- Nb2Ba2O7 (#36), interstitial Nb (Nb_{i}): r2SCAN with HSE06 band edges (remark: further charges may be stable) number of unpaired electrons in the +5 charge state 0.00, number of unpaired electrons in the +4 charge state 1, number of unpaired electrons in the +3 charge state 0.00, number of unpaired electrons in the +2 charge state 1